transition-state theory with Eckart tunneling on ωB97M-V//ωB97X-D3(BJ) gives WBr3I2 + HI → WBr2I3 + HBr (gas-phase protonolysis) (remark: this method missed its lab check on rates; strong spin-orbit coupling is left out) a log10 of the per-collision reaction probability at 100 °C in the high-pressure limit of -8.4, a log10 of the per-collision reaction probability at 200 °C in the high-pressure limit of -7.6, a log10 of the per-collision reaction probability at 300 °C in the high-pressure limit of -7.0 and a log10 of the per-collision reaction probability at 400 °C in the high-pressure limit of -6.6.
LAK on r2SCAN geometries gives an O atom (bonded to 4 Zn; 3.81 Å from the defect) at interstitial H (charge +1; as a hydroxyl; nearest metals Zn at 2.3 Å, Zn at 2.5 Å, Ga at 2.6 Å, Zn at 2.8 Å and Zn at 2.9 Å) in a-Ga-Zn-O (cation ratio Ga:Zn = 1:2) (remark: such values missed their lab check; a learned potential made the glass) a nuclear quadrupole coupling constant C_Q of ¹⁷O of 3.60 MHz.
DFT-HSE06 predicts that the complex formed by a Ge substitutional on Al and a Ti substitutional on Al in aluminum nitride (charge +1, spin 1/2, about Cs symmetry, nucleus: N with 3 Al at 1.87 to 1.90 Å and 1 Ti at 1.95 Å, 1.95 Å from the atom with the most spin, mean of 2 alike) has a ¹⁴N HFC principal value Aii (lowest in magnitude) of -1.85 MHz, a nitrogen-14 hyperfine interaction tensor eigenvalue with the middle absolute value of -2.85 MHz, a largest-magnitude principal value of the ¹⁴N hyperfine tensor of -3.50 MHz and a core polarisation term of the ¹⁴N isotropic HFCC of 0.65 MHz.
HISS gives the complex formed by a Ca substitutional on Ga and a Ga vacancy defect in beta-gallium(III) oxide (Ga sites: CN = 4 to O, d_avg = 1.84 Å, and CN = 4 to O, d_avg = 1.84 Å, M = 4 μB (q = +2), 3 μB (q = +1), metastable at q = +1) (remark: it has rearranged away from the named sites; one charge is never the lowest (negative U); the same atoms are lower as another defect; the spin is unsure) a configuration-coordinate difference ΔQ between the q = +2 and q = +1 equilibrium geometries of 2.70 amu^½ Å and a largest atomic displacement between the +2 and +1 charge states of 0.19 Å.
HISS predicts that a gallium dangling bond back-bonded to three nitrogen atoms near the interface of Al2SiO5 with the (0001) surface of GaN (0.9 Å into the GaN from interface 1, the Ga face, (0001), of GaN against Al2SiO5, total charge 0, reaction: Ga-H → bare Ga + H on a nearby anion) (remark: one path at one site in one model; not checked against measurements) has a forward activation energy of 2.33 eV.
DFT-PBEsol gives Co at the Σ3 (112) symmetric tilt boundary with a [1-10] tilt axis in fcc copper (Cu-site substitution, solute areal density 3.19 nm⁻²) (remark: the solute's site lies off the boundary plane) a cobalt solute magnetic moment of 1.29 μ_B.
RPBE on r2SCAN geometries gives Mn on Al's site in Mo3Al in Pm-3n (rich limits set by the pure elements or spontaneous vacancies, ignoring other compounds) (remark: not checked against measurements) a solution energy of Mn under Mo-rich conditions, relative to bulk Mn of 0.33 eV and a solution energy of Mn under Al-rich conditions, relative to bulk Mn of 1.26 eV.
DFT-r2SCAN predicts that vacancy-assisted vanadium migration in tungsten disilicide in I4/mmm, tetragonal (replacing tungsten, with a tungsten-site vacancy as its partner) (remark: not checked against measurements; an upper bound; activation energies built on it missed their lab check) has a migration energy in the (001) plane of 7.02 eV, an upper bound on the migration barrier for three-dimensional diffusion of 9.19 eV and a peak energy of the highest impurity–vacancy exchange step, measured from the most strongly bound impurity–vacancy pair of 6.13 eV.
DD-r2SCAN predicts that vanadium (V, which isn't a vacancy) on Si's site next to a vacancy of C in 4H-SiC in P63mc (on the hexagonal site of C and the hexagonal site of Si, net spin 2 μB at charge +1 and 1 μB at charge 0) (remark: the spin is unsure; such values missed their lab check) has a vertical luminescence energy for conduction-band electron capture, initial defect charge +1 of 1.38 eV, an E_abs for electron photoemission to the conduction band from q = 0 (vertical) of 2.38 eV, a vertical optical emission energy, defect to valence band, charge 0 before capture of 1.12 eV and a vertical optical ionization energy, hole to the valence band, initial charge state +1 of 2.12 eV.
harmonic transition-state theory on rev-vdW-DF2 predicts that the reaction Ru(CH3)Cp(CO)2* → Ru(CH3)Cp(CO)* + CO* on Ru(0001) precovered with 7.5 NH per nm² (1.59 nm² surface supercell) (remark: this method missed its lab check on clean surfaces' barriers; the layer has a lower arrangement that the search missed; may be too fast, as any rise to the separated fragments isn't counted) has a log10 of the forward rate coefficient in s⁻¹ at 200 °C of 10.4, a log10 of the forward rate coefficient in s⁻¹ at 300 °C of 10.8, a log10 of the forward rate coefficient in s⁻¹ at 400 °C of 11.1 and a log10 of the reactive sticking probability at 300 °C, assuming no blocking by the layer of 0.0.
rev-vdW-DF2 predicts that the band of the symmetric C-H stretch of CH3 bonded to Si (3 modes per cell) at the reacting site after the step SiMe3(NMe2) → SiMe3* + NMe2* on clean Ge(100)-p(2×2) with buckled dimers (1.3 nm² supercell) (remark: the product may have lower forms) has a bond length averaged over the stretching bonds of 1.104 Å.
ωB97M-V//ωB97X-D3(BJ) gives the product complex of the gas-phase protolysis Cu(P(CH3)3)Cp + HCOOH → Cu(P(CH3)3)(HCOO) + CpH (singlet) (remark: not checked against measurements) a ΔH_298 with respect to the isolated reactants of -45.6 kJ/mol.
transition-state theory on HSE06-D3(BJ)//r2SCAN+rVV10 gives the etch step (*N)2(*NH)SiH + H2O(g) → (*N)2(*NH)Si(OH) + H2(g) (H2O replacing H) on β-phase Si3N4(0001) with 6.0 Si-H and 6.0 NH per square nanometre (1.50 nm² supercell) (remark: r2SCAN+rVV10 missed its lab check on barriers) a common logarithm of the rate in s⁻¹ per empty site for crossing the barrier from the gas at 1 Torr and 25 °C of -20.9, a common logarithm of the rate in s⁻¹ per empty site for crossing the barrier from the gas at 1 Torr and 250 °C of -11.4, a common logarithm of the rate in s⁻¹ per empty site for crossing the barrier from the gas at 1 Torr and 600 °C of -6.2, a log10(k/s⁻¹) for barrier crossing from the adsorbed state at 25 °C of -16.3, a log10(k/s⁻¹) for barrier crossing from the adsorbed state at 250 °C of -4.5 and a log10(k/s⁻¹) for barrier crossing from the adsorbed state at 600 °C of 1.7.
B3LYP-D4/C-PCM predicts that the second intermediate in the aqueous cleavage of the Si-N bond of Si(SiH3)2(NH2)-NHSiH3 (a cluster model of silicon-rich nitride) by HF (3 further explicit waters, etchant at 1 mol/L, associative path; at this point: adduct) has a distance between the central Si and the leaving N of 2.134 Å, a new Si–F bond length of 1.766 Å and an angle subtended at the central atom by the added group and the leaving group of 176 degrees.
RPBE predicts that indium in I4/mmm, tetragonal (bct structure, (011) plane sheared toward [100], with the other stresses relaxed) (remark: in r2SCAN the structure is unstable, or nearly so, even before it's strained; so low a stress is rough, and there may be a later peak) has a Cauchy shear stress at 1.4% shear strain of 0.02 GPa, a Cauchy shear stress at 3.5% shear strain of 0.03 GPa, a Cauchy shear stress at 7% shear strain of 0.11 GPa, a Cauchy shear stress at 10.5% shear strain of 0.24 GPa, a Cauchy shear stress at 14% shear strain of 0.37 GPa and a Cauchy shear stress at 17.5% shear strain of 0.44 GPa.
DFT-r2SCAN gives the complex formed by a N substitutional on O and a Ti substitutional on Hf in hafnium silicate in I41/amd, tetragonal (most stable geometry for each charge state) (remark: not checked against measurements) an ε(0/-1) − Ev of 1.47 eV, a pressure coefficient of ε(0/-1) − EV of 11 meV/GPa and a pressure coefficient of the (0/-1) transition level relative to the conduction band, as depth below the CBM of 14 meV/GPa.
DFT-r2SCAN predicts that an O atom (bonded to 2 Ga and 1 Zn; 3.67 Å from the defect) at an O vacancy (charge +2; the missing O was bonded to 2 Ga and 1 Zn; nearest metals Zn at 1.8 Å, Ga at 2.1 Å, Ga at 2.6 Å, Zn at 3.0 Å and Ga at 3.3 Å) in a-Ga-Zn-O (cation ratio Ga:Zn = 2:1) (remark: such values missed their lab check; a learned potential made the glass) has a nuclear quadrupole coupling constant C_Q of ¹⁷O of 2.23 MHz and a η (EFG) of 0.30.
r2SCAN+rVV10 on rev-vdW-DF2 geometries gives an ordered monolayer of the phosphonic acid C12H24F3O3P (R-PO(OH)2 → RPO3H* + H*, R = 12,12,12-trifluorododecyl, H* on a surface anion) on bare GaN(10-10) (remark: this kind of calculation missed its lab check; at one density or more, protons moved, so the layer isn't quite the equation's product) an energetically most favorable coverage on a per-molecule basis (out of 2.43, 3.04 and 4.06) of 3.04 molecules/nm².
RPBE ΔSCF on r2SCAN+rVV10 geometries gives an As atom (bonded to 3 H, and to Ta of the surface) of intact adsorbed AsH3 on clean, distorted cubic TaN(100) surface (θ = 0.65 nm⁻²) (remark: not checked against measurements; the thin slab distorts; the surface is metastable, as it has a lower form; the slab is probably too thin, so it may be 0.4 eV off; at best metastable, as a reacted form is lower) an EB(As 3d5/2) + Φ(adsorbate-free surface) − EB(As 3d5/2 of As bonded to 3 H in gas-phase AsH3) of -2.15 eV.
G0W0@ωB97X-D3(BJ)//ωB97X-D3(BJ) gives gaseous MoCl5 (name: molybdenum pentachloride) (remark: not checked against measurements) an ionisation energy of occupied level 1, counted from the highest, degenerate levels grouped of 9.6 eV, an ionisation energy of occupied level 2, counted from the highest, degenerate levels grouped of 10.9 eV, an ionisation energy of occupied level 3, counted from the highest, degenerate levels grouped of 11.3 eV, an ionisation energy of occupied level 4, counted from the highest, degenerate levels grouped of 11.5 eV, an ionisation energy of occupied level 5, counted from the highest, degenerate levels grouped of 11.7 eV and an ionisation energy of occupied level 6, counted from the highest, degenerate levels grouped of 12.3 eV.
HISS predicts that a Rh substitutional on Hf in HZO in Pc, monoclinic (M_tot = 0 μ_B at q = -3, M_tot = 1 μ_B at q = -4, metastable state at q = -3) (remark: it has rearranged away from the named sites; a lower electronic state was found; one charge is never the lowest (negative U); the host also self-traps holes; such values missed their lab check) has a vertical optical emission energy, defect to valence band, charge -4 before capture of 3.90 eV.
HSE06 on r2SCAN geometries predicts that an O atom (neighbours Ga at 1.79 Å (which has 4 O), In at 2.03 Å (4 O), Zn at 2.12 Å (4 O); 2.84 Å from the defect) at interstitial H (charge -1; as H on metal; nearest metals Ga at 1.7 Å, In at 2.1 Å, Zn at 3.5 Å, Ga at 3.6 Å and Ga at 3.8 Å) in amorphous In-Ga-Zn oxide (In:Ga:Zn = 1:2:1) (remark: such values missed their lab check; a learned potential made the glass; usually not the lowest form at this charge; includes a lasting rearrangement of the glass) has a nuclear quadrupole coupling constant C_Q of ¹⁷O of 4.77 MHz and a η (EFG) of 0.84.
HISS gives N_O point defect close to the interface of amorphous Al2O3 on amorphous InGa3Zn2O8 (d = 1.2 Å from interface 1 into a-Al2O3, first shell 2 Al / 1 Ga) (remark: one site in one model; the same calculation in HSE06 missed its lab check) a (0/-1) charge transition level above the VBM of amorphous InGa3Zn2O8 of 2.71 eV.
DFT-r2SCAN gives Ru substituting Co at the Σ3 (112)[1-10] symmetric tilt GB in Fm3̄m fluorite CoSi2 (ground-state solute position, one solute per 1.04 nm² of boundary) a minimum Ru-Si distance from the solute of 2.38 Å, a minimum Ru-Co distance from the solute of 3.20 Å, a Bader charge on the Ru solute atom of -1.24 e and a Voronoi volume of the Ru solute of 14.0 Å3.
DFT-r2SCAN predicts that vacancy-assisted Nb migration in titanium silicon carbide in P63/mmc, hexagonal (replacing silicon, with a silicon-site vacancy as its partner) (remark: this method missed its lab check) has a Q at fixed vacancy concentration of 1.19 eV.
r2SCAN+rVV10//rev-vdW-DF2 predicts that dissociation of adsorbed AlCl2I into AlClI* and Cl* on Al-terminated Ni2Al3(10-11) (remark: this method puts whole depositions too far uphill) has a reaction energy at infinite separation of the adsorbed species of 0.13 eV.
DFT-r2SCAN gives a Pb substitutional on La in bixbyite lanthana (8a site, CN = 6 (O), d_avg = 2.45 Å) an unpaired-spin count for q = +1 of 0.0, an unpaired-spin count for q = -1 of 0.0, an unpaired-spin count for q = -2 of 1, an unpaired-spin count for q = -3 of 0.0 and a local magnetic moment on the Pb atom in charge state -2, within its PAW sphere of 0.19 μ_B.
DFT (LDA) predicts that polar orthorhombic (Pca21) Hf0.5Zr0.5O2 with Mg on 3.12% of the cation sites and compensating vacancies on 1.56% of the O sites ((001) film at +3% biaxial strain, one quasi-random Zr16Hf15MgO63 cell, uniform polarization reversal through the tetragonal structure) (remark: not checked against measurements; the tetragonal structure is no minimum here, so the path may pass by others) has an energy of the switched state relative to the initial state, with the dopant sites unchanged of 9.0 meV per formula unit and a Ps along c (ΔP/2) of 43.0 μC/cm2.
DD-r2SCAN + one-dimensional multiphonon theory with HSE06 coupling gives an As substitutional on O in zinc oxide (M_tot = 2 μ_B at q = +1, M_tot = 1 μ_B at q = 0) (remark: the carrier changes its orbital on the way; from an extrapolated curve; other routes probably dominate; such values missed their lab check badly, and real capture can be far faster) a direct multiphonon-emission cross section for conduction-band electron capture at 300 K, q = +1 of 1e-18 cm².
ωB97X-D3(BJ) predicts that gaseous As(NEt2)2(OH)⁻ (doublet, anion of: bis(diethylamino)(hydroxy)arsine) (remark: the ion is at best metastable) has a Hirshfeld charge q(As) of 0.12 e, a least positive Hirshfeld charge on one diethylamido ligand of -0.43 e, a most positive Hirshfeld charge on one diethylamido ligand of -0.33 e, a Hirshfeld (stockholder) charge of coordinated OH of -0.36 e, a Hirshfeld spin population on the As atom of 0.63 and a lowest Hirshfeld spin population on one diethylamido ligand of 0.11.
ωB97M-V/SMD//B3LYP-D4 predicts that the TS for cleavage of the Ti-O bond of the TiO2 cluster model Ti(OH)3-OTi(OH)3 by acid hydrolysis with aqueous H3O⁺ (3 further explicit waters, etchant at 1 mol/L, hydrolysis; at this point: Ti-O breaks) has an IAO charge on the central Ti atom of 1.40 e and a leaving O atom charge (IAO) of -0.65 e.
DFT-r2SCAN predicts that a vacancy of Ge next to interstitial H in alpha-quartz GeO2 in P3121 (charge -3, C1 symmetry, local vibrational mode: the highest of 3, mainly a stretch of O-H) (remark: rough, as the stretch pulls hard on its neighbours) has a harmonic frequency of 2237 cm^-1, a harmonic mode frequency ω (72-site supercell, Brillouin zone sampled at one point) of 2212 cm^-1, a harmonic LVM frequency ω after D-for-H substitution at the defect of 1658 cm^-1 and a harmonic frequency ω with an O atom 1.05 Å away from the defect's H labeled as ¹⁸O instead of ¹⁶O of 2226 cm^-1.